First-principles data

According to r2SCAN+rVV10, GaN:Lu (33.3 cat%), layered hexagonal structure with the layers fixed flat (0 GPa, Ga$_{32}$Lu$_{16}$N$_{48}$ quasirandom supercell, single configuration) (remark: not checked against measurements) has an energy relative to the wurtzite phase of 237.0 meV per formula unit.

According to harmonic transition-state theory on RPBE//rev-vdW-DF2, Al(CH$_{3}$)$_{2}$* → Al(CH$_{3}$)* + CH$_{3}$* on Mo(111) has a log10 of the forward rate constant in s⁻¹ (200 °C) of 7.7, a log10 of the forward rate constant in s⁻¹ (300 °C) of 8.5, a log10 of the forward rate constant in s⁻¹ (400 °C) of 9.1 and a log10 of the backward rate constant in s⁻¹ (300 °C, per site at unit coverages) of 8.3.

According to r2SCAN + T-matrix and Boltzmann transport, As replacing O (AsO) in monoclinic Ga$_{2}$O$_{3}$ (1×10²⁰ cm⁻³ defects in charge state +1 on the threefold O site adjoining two tetrahedrally coordinated Ga, excluding scattering by free carriers) (remark: this method missed its lab check on dopants that give free carriers; the longest shear waves are probably too slow) has a mean phonon-defect scattering rate from the mass change alone (1 THz) of 0.058 ns⁻¹.

At the r2SCAN+rVV10 level, the reaction O-[C3H9Si]* + HfCp(NMe2)3 → O-Hf(C5H5)(NMe2)2* + [C3H9Si]NMe2 (HfCp(NMe2)3 = (cyclopentadienyl)tris(dimethylamido)hafnium) at a full inhibitor layer of (dimethylamino)trimethylsilane (bound by SiMe3(NMe2) + H* → SiC3H9* + C2H7N; 2.8 per nm²), less one molecule per cell, on a-SiO$_{2}$ with a surface OH coverage of 4.1 per nm² (1.45 nm² periodic slab model) (remark: one patch of a glass that a learned potential made; the slab has a lower form) shows a reacting Si-N distance at the transition state of 2.08 Å, a reacting Hf-O distance at the transition state of 3.28 Å, a reacting Si-O distance at the transition state of 2.02 Å and a reacting Hf-N distance at the transition state of 2.22 Å.

At the r2SCAN+rVV10//rev-vdW-DF2 level, acetylacetonate transfer from adsorbed Al(acac) to the Ni(111) surface to leave a bare Al adatom (acac: acetylacetonate) (remark: the same calculation in rev-vdW-DF2 missed its lab check) shows an activation barrier from the adsorbed reactant of 1.63 eV.

According to r2SCAN on r2SCAN+rVV10 geometries, intact adsorbed H2O on F-terminated amorphous Al$_{2}$O$_{3}$ (7.2 F nm⁻²) (surface coverage 0.90 nm⁻²) (remark: one small patch, and a learned potential made the glass; the surface is metastable, as it has a lower form; a bond of the surface opens) has a shift of the vacuum level by the adsorbate (relative to the adsorbate-free surface) of -0.50 eV.

At the r2SCAN ΔSCF on r2SCAN+rVV10 geometries level, a Si atom (bonded to H and 3 Cl, and to N of the surface) of intact adsorbed SiHCl3 on (2×1)-reconstructed Si(100) surface with one Si–NH$_{2}$ and one Si–H per dimer, all Si–NH$_{2}$ on the same side of the row (surface coverage 0.85 nm⁻²) (remark: its lab check passed, but had no case like this) shows a core-level Si 2p3/2 binding energy (from the vacuum level of the adsorbate-free surface, calibrated to one measured line) of 106.68 eV, a core-level Si 2p3/2 binding-energy shift (relative to the substrate's own line) of 3.43 eV, an initial-state part of the Si 2p3/2 shift (relative to the substrate's own line) of 2.08 eV and a final-state (screening) part of the Si 2p3/2 shift (relative to the substrate's own line) of 1.35 eV.

According to rev-vdW-DF2//r2SCAN+rVV10, the reaction GaCl3(g) → GaCl2* + Cl* (dissociative adsorption; GaCl2 goes to the Ge atom and Cl to the Si atom) at neighbouring atoms of two dimers in one row (bare Si and bare Ge) on otherwise hydrogen-covered silicon (001)-(2×1) surface (2.36 nm² simulation cell) (remark: not checked against measurements) has a reaction energy (from the separated reactants to the product) of -2.81 eV.

At the detailed balance with unit sticking on rev-vdW-DF2 level, the cyclo[CH$_{2}$CH$_{2}$CH$_{2}$CHCH] ring on the Ru/Si termination of CsCl-type RuSi(110) (remark: this method missed its lab check on binding energies) shows a log10 of the desorption rate constant in s⁻¹ (200 °C) of 7.0, a log10 of the desorption rate constant in s⁻¹ (300 °C) of 8.8 and a log10 of the desorption rate constant in s⁻¹ (400 °C) of 10.1.

According to PBEsol on HSE06 geometries, La replacing Hf (LaHf) in HfZrO$_{4}$ (space group Pc, #7) (polar orthorhombic phase, Hf and Zr in alternate (001) planes, charge +1, spin 1, about C1 symmetry, nucleus: La with 8 O at 2.29 to 3.04 Å, part of the defect, 4.7 Å from the atom with the most spin) (remark: a lower, rearranged state exists; the defect's images may have set the spin's place; the isotropic part lacks core polarization) has an isotropic ¹³⁹La hyperfine coupling a of 42.1 MHz and an axial ¹³⁹La hyperfine coupling b (A∥ = a + 2b) of 23.0 MHz.

According to CCSD(T)//PBE0-D3(BJ), the gas-phase reaction [LiMe]2 → 2 LiMe has a dissociation enthalpy at 298 K of 186.0 kJ/mol.

According to ωB97M-V//ωB97X-D3(BJ), the gas-phase dissociation Ti(NEt2)2⁺ (rearranged) → Ti(NEt2)⁺ (rearranged) + NEt2 (remark: not checked against measurements) has a dissociation energy at 0 K of 3.79 eV.